| crystal | space group | functional | harmonic average of the effective mass of holes over crystal directions [m_0] |
|---|---|---|---|
| HgMg5Se4Te2 | P3m1 | PBEsol+D3 | 0.402 |